Calculated properties

Calculations on WCl5 on θ-TaN(0001) carrying a complete NH overlayer in the lattice sites of the next N layer (intact molecule, surface coverage 1.12 nm^-2) with r2SCAN+rVV10 (remark: the program warned about an electronic state; an idealized termination) yield a N-H(surf)···Cl hydrogen bond length (shortest, H···Cl) of 2.51 Å and a maximum adsorption-induced W–Cl bond length change of 0.072 Å.
With r2SCAN+rVV10, we obtain for NO/β-Si3N4(0001) with 6.0 OH and 6.0 NH per nm² (intact molecule, surface coverage 0.67 nm^-2) (remark: the surface is metastable, as it has a lower form) a min. d(H···N), H-bond with surface N-H as the donor of 2.36 Å and a maximum adsorption-induced N–O bond length change of -0.002 Å.
Calculations on aniline adsorbed on α-cristobalite SiO2(101) with 4.9 NH2 per nm² (intact molecule, surface coverage 0.61 nm^-2) with r2SCAN+rVV10 (remark: the surface is metastable, as it has a lower form) yield a d_min(H···O) for N-H···O hydrogen bonds donated by the adsorbate of 2.17 Å.
With r2SCAN+rVV10, we obtain for SiH(NMe2)3 adsorbed on hydroxylated bixbyite In2O3(111), with 3.4 bridging OH per nm² (intact molecule, surface coverage 0.56 nm^-2) (remark: at best metastable, as a reacted form is lower in r2SCAN+rVV10) an O-H(surf)···N hydrogen bond length (shortest, H···N) of 1.93 Å, a maximum adsorption-induced Si–N bond length change of 0.022 Å, a maximum adsorption-induced C–N bond length change of 0.020 Å and a maximum adsorption-induced Si–H bond length change of 0.010 Å.